Task: estimate the SevenNet-0 (machine-learned potential) result for a neutral In vacancy (V_In) in In₂Al₅Sb₇ in #119 (28-atom cell, from the pure elements).
Answer: formation energy E_f 1.35 eV

Task: estimate the PBEsol result for a neutral Zr vacancy (V_Zr) (next to 4 S and 2 Se) in a sheet of Zr₃S₂Se₄ (27-atom cell, from the pure elements).
Answer: formation energy E_f 6.28 eV

Task: estimate the optB88-vdW result for a neutral Te-on-Se antisite (Te_Se) in Al₂TeSe₄ in #87 (28-atom cell, from the pure elements).
Answer: formation energy E_f 0.67 eV

Q: What does r2SCAN+D3(BJ)-ATM give for a neutral N vacancy (V_N) (next to 4 In and 2 Sc) in ordered Sc₀.₅In₀.₅N in #15 (32-atom cell, from the pure elements)?
A: The formation energy E_f is 2.82 eV.